DFT results

We ran DFT-r2SCAN on a freestanding 1.21-nm-diameter nanowire oriented along the [100] direction of Rh (Fm-3m, #225) (32 atoms per repeat) (remark: magnetic here, unlike the bulk, perhaps spuriously; functionals differ widely on its moments) and found that its g(E$_F$), electronic density of states per atom at the Fermi level is 1.43 states/(eV atom).